First-principles data

* O_i near the Al2O3/Al0.25Ga0.75N(0001) interface, 0.9 Å into the amorphous Al2O3 from interface 1, the Ga face, (0001), of Al0.25Ga0.75N against Al2O3, bonded to 3 Al at charge +1, bonded to 3 Al at charge -2: HISS (remark: one site in one model; a metastable level in HSE06; the defect moves or rebonds away from this site; the same calculation in HSE06 missed its lab check) ε(0/-1) − E_VBM, Al0.25Ga0.75N 2.71 eV